Calculations on CoScSb in Pnma with r2SCAN meta-GGA yield a net spin moment of 0.33 μB/atom.

With r2SCAN meta-GGA, we obtain for NiYLu in Pnma a net spin moment of 0.00 μB/atom.

With r2SCAN+rVV10, we obtain for TlGeSbTe3 in P3m1 a net spin moment of 0.00 μB/atom.

With r2SCAN+D4, we obtain for HfLu2O4I2 in I4/mmm a net spin moment of 0.00 μB/atom.

With r2SCAN meta-GGA, we obtain for GaTi4C3 MAX phase a net spin moment of 0.00 μB/atom.

Calculations on ZnPoO3 in P4mm with r2SCAN+D4 yield a net spin moment of 0.00 μB/atom.

Calculations on Au2Nb3 in I4/mmm with r2SCAN+rVV10 yield a net spin moment of 0.00 μB/atom.

Calculations on ZnIr2Se4 in P-3m1 with r2SCAN meta-GGA yield a net spin moment of 0.00 μB/atom.

With r2SCAN meta-GGA, we obtain for OsWSi3 in I4mm a net spin moment of 0.00 μB/atom.

With r2SCAN+rVV10, we obtain for InPtCl7 in C222 a net spin moment of 0.00 μB/atom.

With BEEF-vdW, we obtain for Na16W5Mo3O32 in P-43m a net spin moment of 0.00 μB/atom.

Calculations on SrBaH4 in Pmc21 with rev-vdW-DF2 yield a net spin moment of 0.00 μB/atom.

Calculations on Pd2Ca5Sb in I4/mcm with r2SCAN meta-GGA yield a net spin moment of 0.00 μB/atom.

With r2SCAN+rVV10, we obtain for rock-salt BaO in Fm-3m a net spin moment of 0.00 μB/atom.

With r2SCAN meta-GGA, we obtain for Dy8H in P-3m1 (remark: 4f moments left out) a net spin moment of 0.33 μB/atom.

With r2SCAN meta-GGA, we obtain for SrBiAsO6 in P312 a net spin moment of 0.00 μB/atom.

Calculations on Th2KSi6 in P6/mmm with GGA-PBE yield a net spin moment of 0.00 μB/atom.

Calculations on MnMoP in Pnma with r2SCAN meta-GGA yield a net spin moment of 0.00 μB/atom.

Calculations on Ac2SbO2 in Cmce with r2SCAN meta-GGA yield a net spin moment of 0.00 μB/atom.

Calculations on CsLi2N3H6 in Cmcm with r2SCAN+rVV10 yield a net spin moment of 0.00 μB/atom.

Calculations on CsSbSe2 in P21/c with r2SCAN+rVV10 yield a net spin moment of 0.00 μB/atom.

Calculations on SnTi2H3 in P4/nmm with r2SCAN meta-GGA yield a net spin moment of 0.00 μB/atom.

With r2SCAN+rVV10, we obtain for BiAsO4 in I41/a a net spin moment of 0.00 μB/atom.

Calculations on Heusler InPd2Tm with r2SCAN meta-GGA (remark: 4f moments left out) yield a net spin moment of 0.00 μB/atom.

Calculations on KAgF2 in R-3m with r2SCAN meta-GGA yield a net spin moment of 0.00 μB/atom.

With r2SCAN meta-GGA, we obtain for V2Hf2AsP in Cmmm a net spin moment of 0.00 μB/atom.

Calculations on 1T-ZrTe2 with optB86b-vdW yield a net spin moment of 0.00 μB/atom.

Calculations on BiNaO3 in C2/m with r2SCAN+rVV10 yield a net spin moment of 0.00 μB/atom.

With GGA-PBE, we obtain for C14 Laves phase Tc2Sc in P63/mmc a net spin moment of 0.00 μB/atom.

With r2SCAN meta-GGA, we obtain for Ni2Ho2La in C2/m (remark: 4f moments left out; the magnetic order is undecided) a net spin moment of 0.05 μB/atom.

With r2SCAN+rVV10, we obtain for Y2TeS2 in C2/c a net spin moment of 0.00 μB/atom.

Calculations on CaRu2B2 in Fddd with r2SCAN meta-GGA yield a net spin moment of 0.00 μB/atom.